DFT results

HSE gives a (0001) slab of Mg3La (slab thickness of about 8 Å) (remark: doubtful) an average DOS within approximately ±0.2 eV of the Fermi level of 0.606 states/eV per atom. GGA-PBEsol predicts that Ag7Cu2 (space group #2) has an average DOS within approximately ±0.2 eV of the Fermi level of 0.255 states/eV per atom. mBEEF predicts that the (001) surface plane of Ag6Al (space group #12) (18.8 Å thick) has an average DOS within approximately ±0.2 eV of the Fermi level of 0.276 states/eV per atom. TM predicts that PdAu6In2 (space group C2/m) has an average DOS within approximately ±0.2 eV of the Fermi level of 0.293 states/eV per atom.